Computed values

Formula, Symmetry, Case, Theory, Remark, γ_surf [J/m²]
ordered Mg₀.₅Zn₀.₅Se, Pmc2₁, "(010) surface plane, 14.2 Å thick layer", r2SCAN+D3(BJ)+SOC, doubtful: it includes the strain energy of another functional's geometry, 0.6
Mg₈La, I4/mmm, "(110) surface plane, 6.8 Å thick layer", r2SCAN meta-GGA, -, 0.8
GdRu₂B₂, Fddd, "(010) surface plane, 4.4 Å thick layer", DFT (PBEsol), -, 2.1
Hf₄SiP, P4/mcc, "(101) surface plane, 10.1 Å thick layer", BLYP, doubtful: it includes the strain energy of another functional's geometry, 1.6
HT-TiPtGe, -, "(001) surface plane, 7.5 Å thick layer", r2SCAN meta-GGA, -, 2.0
CaLa₃Pt₂, Pmc2₁, "(110) surface plane, 4.3 Å thick layer", DFT (PBEsol), -, 0.8
Sc₂Hf₃N₄, P3̄m1, "(101̄0) surface plane, 5.5 Å thick layer", PET-MAD-S 1.6 (machine-learned potential), -, 2.8
YBiO₄, P2/c, "(001) surface plane, 8.2 Å thick layer", SevenNet-0+D3(BJ) (machine-learned potential), -, 1.2
SrYSe2F, P4/nmm, "(100) surface, 8.1 Å film", HSE06 hybrid DFT, doubtful: it includes the strain energy of another functional's geometry, 0.6
MgCu2SiSe3Te, Cm, "(010) surface, 16.3 Å film", r2SCAN meta-GGA, -, 0.5
RbLi₂AcBi₂, P3̄m1, "(112̄0) surface plane, 9.8 Å thick layer", BEEF-vdW, doubtful: it includes the strain energy of another functional's geometry, 0.5
Ba₂Au₆AgZn, C2/m, "(010) surface plane, 10.3 Å thick layer", HSE12s, doubtful: it includes the strain energy of another functional's geometry, 0.6
HfZrRuRh, F-43m, "(110) surface, 4.6 Å film", HISS+SOC, doubtful: it includes the strain energy of another functional's geometry, 1.9
VWTaC₃, P3m1, "(112̄0) surface plane, 9.2 Å thick layer", rev-vdW-DF2, doubtful: it includes the strain energy of another functional's geometry, 3.2
Rb2PuCl6, P-3m1, "(10-10) surface, 18.8 Å film", r2SCAN meta-GGA, doubtful: it includes the strain energy of another functional's geometry, 0.0
MgScRhPd, F4̄3m, "(110) surface plane, 4.5 Å thick layer", vdW-DF3-opt1, doubtful: it includes the strain energy of another functional's geometry, 1.5